Li₄Ho₃ScTe₈ [R3̄m] was studied in r2SCAN+rVV10, where its formation energy equals -1.5 eV/atom.
1T-TiSeS was studied in r2SCAN+rVV10, where its formation energy equals -1.4 eV/atom.